Calculated properties

Al4BSb5 (Cm, monoclinic) by OFR2 -> average electron effective mass 0.28 m₀
Al4As7Ga3 (I-4m2, tetragonal) by LDA -> average electron effective mass 0.07 m₀
CsTl2I3 (P-3m1) by LDA -> average electron effective mass 0.34 m₀
AsLiSr (P-6m2, hexagonal) by optB88-vdW -> average electron effective mass 0.74 m₀
Li3MoS3F3 (R3) by HSE06 -> average electron effective mass 1.00 m₀
AsCaK (P4/nmm, tetragonal) by mBEEF -> average electron effective mass 0.29 m₀
Cu2CdSiTeS3 (Cm) by r2SCAN -> average electron effective mass 0.20 m₀
C2HfSi (P63mc, hexagonal) by PBEsol -> average electron effective mass 0.31 m₀
Cd4PbS4Se (R3m, rhombohedral) by WC -> average electron effective mass 0.21 m₀
Br5K2Sb (C2, monoclinic) by r2SCAN (remark: doubtful) -> average electron effective mass 0.51 m₀
AgGaMg2S4 (I-42m, tetragonal) by LDA -> average electron effective mass 0.21 m₀
AgBaO4P (I-4, tetragonal) by PBEsol -> average electron effective mass 0.56 m₀
Hg3S4Te2Zn3 (Cm, monoclinic) by r2SCAN -> average electron effective mass 0.07 m₀
Ca2LiNS (P4/mmm, tetragonal) by PBEsol -> average electron effective mass 0.36 m₀
H3Na2Rb (Immm, orthorhombic) by rSCAN -> average electron effective mass 0.67 m₀
SSbScSeTe (Cm, monoclinic) by AK13 -> average electron effective mass 0.98 m₀
AlLiPdTi (F-43m, cubic) by vdW-DF-cx -> average electron effective mass 1.86 m₀
As2CaSr2 (P-3m1, trigonal) by r2SCAN -> average electron effective mass 0.44 m₀
Cd4SSeTe2 (Amm2) by LDA -> average electron effective mass 0.05 m₀
LaLu3S8 (P1, triclinic) by PBEsol -> average electron effective mass 0.41 m₀
MgO2Sr (P4/nmm, tetragonal) by LDA -> average electron effective mass 0.42 m₀
SnZnSe2 (P63mc) by r2SCAN -> average electron effective mass 0.30 m₀
GaAl2N2Sb (P21) by AM05 -> average electron effective mass 0.27 m₀
Cs2SrH4 (I4/mmm) by OFR2 -> average electron effective mass 0.73 m₀